First-principles data

Task: estimate the r2SCAN+rVV10//rev-vdW-DF2 result for CH3O adsorbed on Ru(0001) precovered with p-cymene at 0.6 molecules per nm² (1.59 nm² cell, cymene: p-cymene) (remark: the same calculation in rev-vdW-DF2 missed its lab check on clean surfaces; the clean surface's cell may differ in width).
Answer: change in E_ads with respect to the pristine surface (positive = less strongly bound) 0.08 eV

Q: What does rev-vdW-DF2 give for the Rh(C2H4)2(acetylacetonato) complex on Rh(211) pre-dosed with 5.6 Al per nm² (1.78 nm² cell, acac: acetylacetonate) (remark: this method missed its lab check on clean surfaces; it may split as it lands; it binds differently on the clean surface)?
A: The change in E_ads with respect to the pristine surface (positive = less strongly bound) is 0.05 eV.

Task: estimate the rev-vdW-DF2 result for MoCl5 adsorbed on the Mo(321) surface precovered with 10.8 × 10^14 H atoms/cm² (1.11 nm² of surface per periodic cell) (remark: this method missed its lab check on clean surfaces; it may split as it lands; an adsorbed state may be short-lived).
Answer: change in E_ads with respect to the pristine surface (positive = less strongly bound) 1.60 eV